crystal; space group; case; method; remark; result
interstitial oxygen in low-density amorphous InGaZnO₄ (4.75 g/cm³); -; at a site where it rests at charge 0 as a peroxide ion, with O bonded to Ga at 1.90 Å, In at 2.28 Å, and O bonded to Zn at 2.15 Å, In at 2.25 Å, In at 2.26 Å, Fermi level at the conduction band minimum, against ½O2; DFT-r2SCAN; "a learned potential made the glass; not checked against measurements, and a related check on crystals missed; one site in one model; includes a lasting rearrangement of the glass"; E^f (q = -2) -1.70 eV
atomic H adsorbed on Si-terminated IrSi(011) (axes b < a < c) precovered with 8.9 CH3 per nm²; -; 1.57 nm² cell; RPBE//rev-vdW-DF2; "the same calculation in rev-vdW-DF2 missed its lab check on clean surfaces; the layer has a lower arrangement that the search missed"; "ΔEf (vs. H₂(g)) -0.44 eV; shift in adsorption energy vs. the clean surface (positive if weaker) -0.21 eV"
CH₃C(CH₃)NCHCH/Ni₂Al₃(10-11) (Al-terminated); -; -; RPBE//rev-vdW-DF2; the same calculation in rev-vdW-DF2 missed its lab check; reaction energy to form it from the gases CH₄, NH₃ and H₂ 5.56 eV
missing oxygen atom in amorphous Ga-Zn oxide with an Ga-to-Zn atomic ratio of 1:5; -; mean of 10 O sites each with 4 Zn nearest neighbours, EF = E_CBM, ½O₂ reference; DFT-HSE06; "a learned potential made the glass; not checked against measurements"; E^f (q = +2) 3.95 eV
Al(acac)I adsorbed on Al/Cu-terminated θ-CuAl2(101); -; acac: acetylacetonate; optB88-vdW//rev-vdW-DF2; the same calculation in rev-vdW-DF2 missed its lab check; formation energy referenced to solid Al and gas-phase CH₄, H₂O, HI and H₂ 0.67 eV
oxygen vacancy (V_O) in the vicinity of the β-Ga₂O₃(-201)/amorphous SiO₂ interface; -; 1.7 Å into the β-Ga2O3 from interface 2, at a site bonded to 3 Ga, Fermi level at the VBM of β-Ga2O3, against O2 molecules; DFT-r2SCAN; "one site in one model; not checked against measurements"; defect formation energy E_f for q = 0 3.98 eV
O interstitial in amorphous Ga-Zn-O (Ga:Zn = 2:1); -; at a site where it rests at charge 0 as a peroxide ion, with O bonded to Ga at 1.96 Å, Zn at 2.02 Å, and O bonded to Zn at 1.98 Å, Ga at 1.98 Å, Fermi level at the conduction band minimum, against ½O2; DD-PBE0; "a learned potential made the glass; not checked against measurements, and a related check on crystals missed; one site in one model"; E^f (q = 0) 1.14 eV
O vacancy near the Al₂O₃/Ga-terminated GaAs(001) interface; -; 1.3 Å into the amorphous Al2O3 from interface 2, the lower cation-terminated (001) face of GaAs against Al2O3, at a site bonded to 2 Al + 1 Ga, Fermi level at the VBM of GaAs, against O2 molecules; HISS; "one site in one model; not converged with the cell's size; a lower structure may be missing; not checked against measurements"; defect formation energy E_f for q = +2 2.88 eV
Cl at an interstitial site in amorphous In-Ga-Zn oxide (In:Ga:Zn = 2:1:2 at. ratio); -; at a site where it rests at charge -1 as a chloride ion, with Cl bonded to Zn at 2.57 Å, Ga at 2.60 Å, Zn at 2.63 Å, In at 2.66 Å, In at 2.98 Å, Fermi level at the conduction band minimum, against ½Cl2; DFT-HSE06; "a learned potential made the glass; not checked against measurements; one site in one model"; E^f (q = -1) -0.39 eV
F on O's site in amorphous In-Zn oxide (In:Zn = 1:3); -; at an O site originally bonded to Zn at 1.99 Å, Zn at 2.02 Å, In at 2.13 Å, In at 2.30 Å, Fermi level at the conduction band minimum, against ½F2 and ½O2; HSE06 (relaxed in HSE06); "a learned potential made the glass; not checked against measurements; one site in one model; includes a lasting rearrangement of the glass"; E^f (q = +1) -1.35 eV
Zr(cyclo[C(CH3)CHCCHCH])(CH3O)(MeCp)(CH3) adsorbed on Al-terminated D023-ZrAl3(110); -; -; r2SCAN+rVV10//rev-vdW-DF2; the same calculation in rev-vdW-DF2 missed its lab check; formation energy (reference phases: Zr(s), CH₄(g), H₂O(g), H₂(g)) 11.19 eV
an N vacancy near the interface of Si3N4 on GaN(1-100); -; 1.6 Å into the GaN from interface 2, at a site bonded to 4 Ga, Fermi level at the VBM of GaN, against N2 molecules; DFT-HSE06; "one site in one model; a charge may be bound only by the small cell; not checked against measurements"; defect formation energy E_f for q = -3 14.85 eV
CH₃N(CH₂)CHC(CH₂)O surface species on NiSi(010) with Ni and Si in the outermost layer (axis lengths b < a < c); -; -; r2SCAN+rVV10//rev-vdW-DF2; the same calculation in rev-vdW-DF2 missed its lab check; E_form using CH₄, H₂O, NH₃ and H₂ gases as references 3.75 eV
Ge on Si's site near the interface of pseudomorphic Si0.5Ge0.5 on Si(001); -; 3.4 Å into the Si from interface 1, at a site bonded to 4 Si, Fermi level at the VBM of Si0.5Ge0.5, against Ge and Si; HISS; "one site in one model; not checked against measurements"; defect formation energy E_f for q = 0 0.01 eV
CHCHCHC on Ir(111) with 3.9 preadsorbed N atoms per nm²; -; supercell area of 1.03 nm²; rev-vdW-DF2; this method missed its lab check on clean surfaces; "formation energy referenced to gas-phase CH₄ and H₂ 4.38 eV; shift in adsorption energy vs. the clean surface (positive if weaker) 0.84 eV"
N_O substitutional defect near the SiO₂/Al₀.₂₅Ga₀.₇₅N interface, polar-face model; -; 2.5 Å into the amorphous SiO2 from interface 2, the N face, (000-1), of Al0.25Ga0.75N against SiO2, at a site bonded to 2 Si, Fermi level at the VBM of Al0.25Ga0.75N, against N2 molecules and O2 molecules; DFT-HSE06; "one site in one model; includes a wider rearrangement of the stack; not checked against measurements"; defect formation energy E_f for q = +3 2.29 eV
O vacancy near the a-Al₂O₃/ZnO(11-20) interface; -; 5.3 Å deep in amorphous Al₂O₃ from interface 1, site coordinated to 3 Al, EF = 0 measured from the ZnO VBM, molecular O₂ reference; DFT-r2SCAN; "one site in one model; not checked against measurements"; defect formation energy E_f for q = 0 6.45 eV
C interstitial near the 4H-SiC(11-20)/nitrided SiO₂ interface; -; 0.9 Å into the 4H-SiC from interface 2, bonded to 1 O at charge +2, bonded to 1 N + 3 Si at charge -2, Fermi level at the VBM of 4H-SiC, against graphite; DFT-HSE06; "one site in one model; includes a wider rearrangement of the stack; not checked against measurements"; defect formation energy E_f for q = -2 10.96 eV
interstitial-type F defect near the boundary of non-crystalline Al₂O₃ on non-crystalline InGaZnO₄; -; 6.3 Å into the amorphous InGaZnO4 from interface 2, bonded to 2 In at charge +1, bonded to 2 In + 1 Zn at charge -1, Fermi level at the VBM of amorphous InGaZnO4, against F2 molecules; DFT-r2SCAN; "one site in one model; includes a wider rearrangement of the stack; the defect moves or rebonds away from this site; not converged with the cell's size; its depth differs with its charge; not checked against measurements"; defect formation energy E_f for q = -1 -1.34 eV
Ni3Si; Pm-3m; neutral Ni vacancy, rich limits set by the pure elements or spontaneous vacancies, ignoring other compounds; PBEsol on r2SCAN geometries; not checked against measurements; "defect formation energy (Ni-rich) 1.70 eV; defect formation energy (Si-rich) 1.00 eV"
SiClF adsorbate on the Si-terminated (021) surface of ZrSi₂ (axis setting c < a < b); -; -; optB88-vdW//rev-vdW-DF2; the same calculation in rev-vdW-DF2 missed its lab check; E_form using HF, SiH₄, HCl and H₂ gases as references -2.89 eV
CH2CH2I adsorbed on Mo(110) precovered with 2.3 (Cp) per nm²; -; 1.75 nm² cell; rev-vdW-DF2; "this method missed its lab check on clean surfaces; an adsorbed state may be short-lived"; reaction energy to form it from the gases CH₄, HI and H₂ 0.70 eV
vacant Si site near the boundary between Si₄O₅N₂ and a Si(001) substrate; -; at a depth of 2.1 Å in the Si from interface 1, site bound to 4 Si, Fermi energy at the Si valence band edge, Si as reference state; DFT-r2SCAN; "one site in one model; not checked against measurements"; "defect formation energy E_f for q = +2 3.86 eV; defect formation energy E_f for q = +1 3.65 eV; defect formation energy E_f for q = -1 4.22 eV; defect formation energy E_f for q = -2 5.36 eV"
Hf on Si's site near the interface of pseudomorphic Si0.75Ge0.25 on Si(001); -; 2.0 Å into the Si from interface 1, at a site bonded to 4 Si, Fermi level at the VBM of Si0.75Ge0.25, against hcp Hf and Si; HISS; "one site in one model; a hybrid's energy for a metal is a doubtful reference; not checked against measurements"; defect formation energy E_f for q = 0 2.51 eV
Si-terminated NiSi₂(111) with 7.8 Si per nm² preadsorbed plus adsorbed atomic Ni; -; supercell area of 1.15 nm²; r2SCAN+rVV10//rev-vdW-DF2; the same calculation in rev-vdW-DF2 missed its lab check on clean surfaces; "formation energy with solid elemental Ni as reference -0.39 eV; shift in adsorption energy vs. the clean surface (positive if weaker) -0.10 eV"
single absorbed water molecule (intact H₂O or 2 OH) in bulk amorphous Ga-Zn oxide, Ga:Zn = 1:2; -; at a site beside a void where it rests at charge 0 as two hydroxyls, with O bonded to Ga at 1.98 Å, Zn at 2.06 Å, Zn at 2.11 Å, and O bonded to Zn at 2.03 Å, Zn at 2.08 Å, Zn at 2.09 Å, Fermi level at the conduction band minimum, against water vapour; HISS; "a learned potential made the glass; not checked against measurements, and a related check on crystals missed; without dispersion; one site in one model"; E^f (q = 0) -1.33 eV
atomic Al on Rh(100); -; -; rev-vdW-DF2; this method missed its lab check; formation energy with solid elemental Al as reference -1.77 eV
interstitial In near the interface of amorphous SiO2 on amorphous InGaZnO4 (model 2); -; 0.6 Å into the amorphous SiO2 from interface 1, bonded to 6 O at charge +3, bonded to 6 O at charge +1, Fermi level at the VBM of amorphous InGaZnO4, against tetragonal In; DFT-r2SCAN; "one site in one model; includes a wider rearrangement of the stack; not converged with the cell's size; not checked against measurements"; defect formation energy E_f for q = +3 -5.04 eV
CH₃NH/Pt(111); -; -; r2SCAN+rVV10//rev-vdW-DF2; the same calculation in rev-vdW-DF2 missed its lab check; reaction energy to form it from the gases CH₄, NH₃ and H₂ 0.55 eV
interstitial O in amorphous In-Ga-Zn oxide (In:Ga:Zn = 5:1:3); -; mean over sites, Fermi level at the conduction band minimum, against ½O2; HSE06 (relaxed in HSE06); "a learned potential made the glass; not checked against measurements, and a related check on crystals missed"; E^f (q = -2) -0.70 eV
Ru(cyclo[CCHCHCHCHCH])(chd) adsorbed on Al/Ru-terminated RuAl(110); -; chd: 1,3-cyclohexadiene; r2SCAN+rVV10//rev-vdW-DF2; "the same calculation in rev-vdW-DF2 missed its lab check; an adsorbate's ring lies on the surface, and has nearly left its metal; the slab's lower magnetic state isn't used"; formation energy E_f with respect to solid ruthenium and gaseous CH₄ and H₂ 12.18 eV
interstitial-type O defect near the boundary of non-crystalline HfO₂ on non-crystalline InGaZnO₄; -; 0.0 Å into the amorphous HfO2 from interface 1, bonded to 2 O at charge +2, bonded to 1 Ga + 1 Hf + 1 Zn at charge -2, Fermi level at the VBM of amorphous InGaZnO4, against O2 molecules; DFT-HSE06; "one site in one model; includes a wider rearrangement of the stack; the defect moves or rebonds away from this site; not converged with the cell's size; its depth differs with its charge; not checked against measurements"; defect formation energy E_f for q = -2 3.64 eV